Computed values

PET-MAD-S 1.6+D3(BJ) (machine-learned potential) predicts that CaF2 [P42/mnm] has an E − E(Pnma) of 73.12 meV per atom.
MACE-MPA-0 (machine-learned potential) gives WC-type ZrTe an E − E(Pnma) of 14.76 meV per atom.
PBEsol predicts that CaH2 [P42/mnm] has an E − E(Pnma) of 157.5 meV per atom.
r2SCAN predicts that HfSi [Pm-3m] (remark: doubtful: it includes the strain energy of another functional's geometry) has an E − E(Pnma) of 662.2 meV per atom.
PET-OMAD-S (machine-learned potential) gives IrSi [P63mc] an E − E(Pnma) of 687.8 meV per atom.
LAK predicts that SrZrO3 [P4/mbm] (remark: doubtful: it includes the strain energy of another functional's geometry) has an E − E(Pnma) of 17.49 meV per atom.
RPBE+D3 predicts that BaCl2 [P-3m1] (remark: doubtful: it includes the strain energy of another functional's geometry) has an E − E(Pnma) of 112.7 meV per atom.
r2SCAN predicts that GeF2 [P42/mnm] (remark: doubtful: it includes the strain energy of another functional's geometry) has an E − E(Pnma) of 235.5 meV per atom.
r2SCAN+rVV10 predicts that GeSe [P63/mmc] (remark: doubtful: it includes the strain energy of another functional's geometry) has an E − E(Pnma) of 131.9 meV per atom.
LDA predicts that 1T-MnO2 [P-3m1] (remark: doubtful: it includes the strain energy of another functional's geometry) has an E − E(Pnma) of 64.51 meV per atom.
rigid-ion Morse (force field) gives Mg2SiO4 [P-3m1] (started as P-3m1) an E − E(Pnma) of 65.60 meV per atom.
r2SCAN gives KTaO3 [Pm-3m] (started as R3c) an E − E(Pnma) of -285.2 meV per atom.
PBE predicts that tetragonal perovskite SrSnO3 has an E − E(Pnma) of 11.63 meV per atom.
rev-vdW-DF2 predicts that β-SnS has an E − E(Pnma) of 9.31 meV per atom.
PBE predicts that PbF2 [P42/mnm] (remark: doubtful: it includes the strain energy of another functional's geometry) has an E − E(Pnma) of 20.92 meV per atom.
MACE-MPA-0 (machine-learned potential) gives rock-salt SnSe [Fm-3m] (remark: doubtful: it includes the strain energy of another functional's geometry) an E − E(Pnma) of 4.39 meV per atom.
LDA predicts that rock salt GeS (remark: doubtful: it includes the strain energy of another functional's geometry) has an E − E(Pnma) of 21.98 meV per atom.
revPBE+D3(BJ) gives BaI2 [P-62m] (remark: doubtful: it includes the strain energy of another functional's geometry) an E − E(Pnma) of 0.02 meV per atom.
PBE gives MnAs [P63/mmc] (started as P63/mmc) (remark: doubtful: it includes the strain energy of another functional's geometry) an E − E(Pnma) of 44.37 meV per atom.
PBEsol gives PtGe [F-43m] (remark: doubtful: it includes the strain energy of another functional's geometry) an E − E(Pnma) of 393.9 meV per atom.